Computed values

Calculations on an ordered substitutional alloy with Sb occupying 1/16 of the W sites in W (Im-3m, No. 229) (charge-neutral W15Sb cell with Pm-3m symmetry, uniaxial tensile loading along [100], all other stress components relaxed to zero) with PBEsol (remark: not checked against measurements; earlier instabilities weren't tested) yield an ideal tensile strength (first maximum of the true stress) of 22.8 GPa, an engineering strain at the peak of the tensile stress–strain curve of 13.9 % and a change in ideal tensile strength relative to the pure host of -23.7 %.
With RPBE, we obtain for an ordered alloy with Si on 1 of 8 Ti sites in TiN (Fm-3m) (neutral Ti7SiN8 cell of symmetry Fm-3m, in tension along [100], other stresses relaxed) (remark: not checked against measurements; earlier instabilities weren't tested; the pure host has one before its peak) an ideal tensile strength (first maximum of the true stress) of 26.3 GPa, an engineering strain at the peak of the tensile stress–strain curve of 10.6 % and a change in ideal tensile strength relative to the pure host of -7.1 %.